With DFT-PBEsol, we obtain for substitutional Cl on the S site (ClS) in K2Cd2STe2 (#12) (1 in every 4 substituted) a ΔE_sub of 0.0 eV.
With DFT-r2SCAN, we obtain for substitutional Cd on the Mg site (CdMg) in MgPt2Ga (#139) (1 in every 8 substituted) a unit cell dimension a of 4.066 angstrom, a cell length c of 7.286 angstrom, an average bond length at the dopant site (12 nearest neighbors) of 2.819 angstrom and a relative change in volume per atom of 0.871 %.
With PET-OMat-S (machine-learned potential), we obtain for substitutional Fe on the Cu site (FeCu) (site 1 of 2) in Cu3AsS4 (#121) (1 in every 12 substituted) a ΔE_sub of 0.1 eV.
With BEEF-vdW, we obtain for CuInSbS4 (#74) a mean atomic volume of 22 Å^3/atom.
With r²SCANh, we obtain for LaYSi2O7 (#5) (remark: doubtful: it includes the strain energy of another functional's geometry) a ΔE_mix vs. C2/m Y2Si2O7 and C2/m La2Si2O7 of -3.094 meV/atom.
With DFT-HSE06, we obtain for Sr2ZrS2Te2 (#139) a mean atomic volume of 30 Å^3/atom.
With DFT-HSE06, we obtain for Mg7AgSi4 (#2) (closely spaced dopants) (remark: doubtful: it includes the strain energy of another functional's geometry) a pair interaction energy (negative = attractive) of 0.104 eV.
With DFT-PBEsol, we obtain for the (100) surface of Sc2Ru3In (Cmmm) (4.4 Å film) a vacuum work function of 3.9 eV.
With AM05, we obtain for the (11-20) CoNiCu4 surface (#156) (5.0 Å slab) a magnetic moment of 0.4 μB per atom.
Calculations on a film with its surfaces parallel to the (101) planes of molybdenum disilicide (roughly 12 angstroms thick) with DFT-r2SCAN yield a vacuum work function of 5.1 eV.
Calculations on substitutional W on the Ru site (WRu) in marcasite-type ruthenium dinitride (1 in every 8 substituted) with optPBE-vdW yield a ΔE_sub of -0.5 eV.
With PBEsol+U, we obtain for Zn substituting for In in wolframite InTaO4 (P2/c) (1 in 4) a theoretical maximum bandgap in the neighbourhood of the Fermi energy of 3.645 eV and a theoretical electronic gap between occupied and empty levels of 0.000 eV.
With BLYP, we obtain for the (010) Au4Cu5Zn surface (#12) (7.7 Å slab) (remark: doubtful: it includes the strain energy of another functional's geometry) a surface energy per unit area of 0.9 J/m².
With DFT-PBEsol, we obtain for substitutional Re on the Mg site (ReMg) in B4 magnesium selenide (1 in every 36 substituted) (remark: doubtful: two programs disagree under PBEsol) a total spin moment ms of the cell of 5 μB and a highest spin moment of any atom of 3.022 μB.
With r²SCAN+D3(BJ), we obtain for a 2D sheet of W2Mo3S6Se4 (#8) (2-layer slab) an EA of 4.1 eV.
Calculations on a neutral Ta antisite on the Ru site (TaRu) in TaRu3B (#221) (35-atom cell, μi = μi(pure element)) with DFT-PBEsol yield a defect formation enthalpy ΔHf of 1.6 eV.